Calculated properties

Task: estimate the r2SCAN and HSE06 result for La4MnOS6 (P63mc).
Answer: C11 122 GPa, C12 57.3 GPa, C13 45.2 GPa, C33 123 GPa and C44 23.8 GPa

Q: What does r2SCAN+U and HSE06 give for InAlCrF6 (C2)?
A: The C46 is -3.2 GPa.

Q: What does r2SCAN+U and HSE06 give for YTiO3 (Cc)?
A: The C46 is -1.3 GPa.

Task: estimate the DFT-r2SCAN result for Ga4SnS7 (Pc).
Answer: C11 86.2 GPa, C12 18.1 GPa, C13 11.5 GPa, C22 64.5 GPa, C23 15.2 GPa and C33 71.9 GPa

Q: What does DFT-r2SCAN give for LaGaOSe2 (Pca21)?
A: The C44 is 32.8 GPa, the C55 is 31.1 GPa and the C66 is 32.7 GPa.

Task: estimate the DFT-r2SCAN result for Sc2TiO5 (Cmc21).
Answer: C11 288 GPa, C12 144 GPa, C13 110 GPa, C22 293 GPa, C23 96.7 GPa and C33 282 GPa

Q: What does DFT-r2SCAN give for Mg2(PO4)Cl (Pna21)?
A: The C44 is 45.6 GPa, the C55 is 38.2 GPa and the C66 is 26.1 GPa.

Task: estimate the DFT-r2SCAN result for K2Be2Si6O15 (Cmc21).
Answer: C11 134 GPa, C12 28.3 GPa, C13 65.3 GPa, C22 126 GPa, C23 82.1 GPa and C33 172 GPa

Task: estimate the DFT-r2SCAN result for Na3P3O6N3H3·H2O (C2).
Answer: C11 75.7 GPa, C12 25.4 GPa, C13 21.6 GPa, C22 63.7 GPa, C23 25.3 GPa and C33 81.6 GPa

Q: What does DFT-r2SCAN give for BaInAlF6 (P3m1)?
A: The C11 is 90.4 GPa, the C12 is 52.0 GPa, the C13 is 30.2 GPa, the C33 is 55.3 GPa, the C44 is 19.5 GPa and the C14 is -1.5 GPa.

Q: What does DFT-r2SCAN give for NaLi3(NH2)4 (I-4)?
A: The C16 is -1.3 GPa.

Q: What does r2SCAN+rVV10 and r2SCAN give for Cu6TaNbTe8 (P-4m2)?
A: The C11 is 71.8 GPa, the C12 is 21.0 GPa, the C13 is 22.0 GPa, the C33 is 71.0 GPa, the C44 is 25.4 GPa and the C66 is 24.5 GPa.

Task: estimate the DFT-r2SCAN result for MgZnO2 (P3m1).
Answer: C11 208 GPa, C12 116 GPa, C13 102 GPa, C33 180 GPa, C44 47.0 GPa and C14 -1.1 GPa

Q: What does DFT-r2SCAN give for Na4SnO3 (Cc)?
A: The C44 is 25.3 GPa, the C55 is 25.8 GPa, the C66 is 27.2 GPa, the C15 is 4.1 GPa, the C25 is -0.4 GPa and the C35 is 8.2 GPa.

Q: What does DFT-r2SCAN give for La2MgZnSe5 (Cmc21)?
A: The C11 is 128 GPa, the C12 is 41.2 GPa, the C13 is 43.3 GPa, the C22 is 103 GPa, the C23 is 43.9 GPa and the C33 is 101 GPa.

Q: What does DFT-r2SCAN give for lithium zinc germanate (Pc)?
A: The C44 is 46.2 GPa, the C55 is 46.6 GPa, the C66 is 39.6 GPa, the C15 is -0.4 GPa, the C25 is -0.9 GPa and the C35 is 0.6 GPa.